Simulation summary

crystal	space group	theory	calculated smallest direct band-gap energy E_g,dir [eV]
GdMo₅O₈	P2₁/c	HSE06 hybrid DFT	1.50